Computed values

V2N (divanadium nitride) (space group No. 162), Cd diffusing by the vacancy mechanism, on V's site, paired with a vacancy of V
functional: RPBE on r2SCAN geometries
remark: not checked against measurements; activation energies built on it missed their lab check
migration barrier in all three dimensions: 2.77 eV
highest saddle-point energy for solute jumps, relative to the most stable solute–vacancy pair: 1.16 eV

HfB2 (hafnium diboride) (space group No. 191), diffusion of interstitial Sn
functional: PBEsol on r2SCAN geometries
remark: not checked against measurements
migration barrier within the (001) plane: 3.43 eV
upper limit on the migration energy for diffusion in all three dimensions: 6.11 eV
energy of the true interstitial relative to the lowest-energy configuration, in which it occupies a host site: 5.17 eV
migration barrier for purely interstitial diffusion, without occupying a host lattice site: 0.94 eV

diffusion of the Ni self-interstitial along the coincidence interface of Si-terminated NiSi2(111) with N-terminated TiN(111), matched at 7:12 surface cells, rotated by 10.9°, TiN strained by -2.8% and -2.8%
functional: RPBE
remark: the same calculation in r2SCAN missed its lab check; an idealized interface
migration activation energy Ea,m parallel to [-101]: 1.09 eV
migration activation energy Ea,m parallel to [1-21]: 1.09 eV

IrSi (iridium monosilicide) (space group No. 62), Au diffusing by the vacancy mechanism, on Si's site, paired with a vacancy of Si, axes b < a < c
functional: r2SCAN
remark: not checked against measurements; activation energies built on it missed their lab check
energy barrier for migration parallel to [010]: 1.07 eV
upper limit on the migration energy for diffusion in all three dimensions: 2.17 eV
highest saddle-point energy for solute jumps, relative to the most stable solute–vacancy pair: 0.35 eV

diffusion of the pair of substitutional S and a vacancy on Si sites along the (112)[1-10] symmetric tilt grain boundary in C11b WSi2
functional: RPBE
remark: not checked against measurements
migration activation energy Ea,m parallel to [1-10]: 2.15 eV
migration activation energy Ea,m parallel to [11-1]: 3.00 eV
minimum migration barrier over directions, relative to the bulk value: 0.99 eV
migration barrier in the easiest direction minus the bulk's, plus the segregation energy: -1.13 eV

the Si adatom on Ca/Si-terminated R-3m CaSi2(11-20), top atoms shifted to the lowest form found in the cut's own cell
functional: RPBE
remark: the same calculation in r2SCAN missed its lab check on pure metals' adatoms; a lower path may exist; may depend on the cell's size; uses lower magnetic states in which it wasn't relaxed; this form of the face wouldn't be stable in equilibrium
barrier height for migration along the [1-10] direction: 0.68 eV
activation energy for migration across [1-10]: 0.96 eV
diffusion barrier across [1-10] measured from the lowest-energy metastable state on the pathway: 0.88 eV

Re (rhenium) (space group No. 194), Sc diffusing by the vacancy mechanism, on Re's site, paired with a vacancy of Re
functional: PBEsol on r2SCAN geometries
remark: not checked against measurements
migration barrier within the (001) plane: 1.74 eV
upper limit on the migration energy for diffusion in all three dimensions: 1.86 eV
highest saddle-point energy for solute jumps, relative to the most stable solute–vacancy pair: 0.11 eV
Eb(solute–vacancy), with Eb > 0 for attraction: 0.55 eV

diffusion of the pair of substitutional Ru and a vacancy on Al sites in bulk θ-CuAl2
functional: PBEsol
remark: not checked against measurements
migration barrier Em: 1.14 eV

Ti5Si3 (pentatitanium trisilicide) (space group No. 193), diffusion of interstitial Fe
functional: r2SCAN
remark: not checked against measurements
energy barrier for migration parallel to [001]: 0.24 eV
migration barrier in all three dimensions: 2.07 eV
highest saddle-point energy along the Fe diffusion path relative to bulk Fe: 1.80 eV

Ru2Al3 (space group No. 139), Sn diffusing by the vacancy mechanism, on Al's site, paired with a vacancy of Al
functional: PBEsol on r2SCAN geometries
remark: not checked against measurements; an upper bound; activation energies built on it missed their lab check
migration barrier within the (001) plane: 1.54 eV
upper limit on the migration energy for diffusion in all three dimensions: 3.95 eV
highest saddle-point energy for solute jumps, relative to the most stable solute–vacancy pair: 1.05 eV

HfC (space group Fm-3m), Co migration by the vacancy mechanism, on Hf's site, paired with a vacancy of Hf
functional: optB86b-vdW on r2SCAN geometries
remark: not checked against measurements; a lower path may be missing; activation energies built on it missed their lab check
migration barrier in all three dimensions: 4.11 eV
highest saddle-point energy for solute jumps, relative to the most stable solute–vacancy pair: 3.05 eV

RuSi (space group Pm-3m), W migration by the interstitial mechanism
functional: r2SCAN
remark: not checked against measurements
migration barrier in all three dimensions: 1.55 eV
highest saddle-point energy along the W diffusion path relative to bulk W: 9.95 eV
energy of the true interstitial relative to the lowest-energy configuration, in which it occupies a host site: 1.01 eV
migration barrier for purely interstitial diffusion, without occupying a host lattice site: 0.55 eV

C-type yttrium oxide, migration of the Ca(Y)–V(Y) pair, path: the lowest for long-range travel, charge -4
functional: HSE06
remark: the pair may not be bound; not checked against measurements
diffusion barrier: 2.68 eV

diffusion of the pair of substitutional Mn and a vacancy on Ru sites along the Σ3 (112)[1-10] symmetric tilt grain boundary in CsCl-type RuAl
functional: RPBE
remark: not checked against measurements
migration activation energy Ea,m parallel to [1-10]: 2.18 eV

diffusion of the interstitial F in bulk CsCl-type NiAl
functional: PBEsol
remark: not checked against measurements
migration barrier Em: 0.24 eV

Hf (space group P63/mmc), Ir migration by the vacancy mechanism, on Hf's site, paired with a vacancy of Hf
functional: RPBE on r2SCAN geometries
remark: not checked against measurements
migration barrier within the (001) plane: 0.87 eV
upper limit on the migration energy for diffusion in all three dimensions: 1.06 eV
highest saddle-point energy for solute jumps, relative to the most stable solute–vacancy pair: 0.87 eV
Eb(solute–vacancy), with Eb > 0 for attraction: 0.18 eV